MoTe2, Al substituting for Mo in a sheet, 1 in 12 | DFT-r2SCAN | IP: 5.02 eV
tetragonal indium monophosphide (InP) (No. 136), (001) surface, film 14.6 angstroms in thickness | vdW-DF3-opt2 | IP: 5.28 eV [expt.: InP (phase not stated): ionisation energy 5.69 eV (photothreshold)]
ScPbIO6 (P312), (11-20) surface, 5.4 Å film | DFT-PBEsol | IP: 6.95 eV
BiSb3S3Te3, sheet | DFT-PBEsol | IP: 5.17 eV
Hf2Zr3S7Se3 (Cm), sheet, 1 layer | rev-vdW-DF2 | IP: 6.25 eV
BaCrO4 (Pnma), (100) surface, 9.0 Å film | DFT-r2SCAN | IP: 5.77 eV
hexagonal SrAgBi (No. 186), (11-20) surface, film 7.3 angstroms in thickness | DFT-r2SCAN | IP: 3.88 eV
tetragonal Mg2CdZn2S5 (No. 119), (100) surface, film 5.9 angstroms in thickness | N12 | IP: 5.76 eV